Formula, Symmetry, Case, Functional, Energy of substitution [eV]
Sn2Pb4S3Se3, "P1, No. 1", "germanium-on-lead substitution (site 4 of 4), 1 of 8 replaced", DFT (r2SCAN), 1.10